Within r2SCAN + Boltzmann transport, rock-salt LuS [Fm-3m] (remark: this method missed its lab check; the phonons aren't converged) is found to have a phonon-limited resistivity at 295 K of 26.2 μΩ cm and a phonon-limited resistivity at 373 K of 33.4 μΩ cm.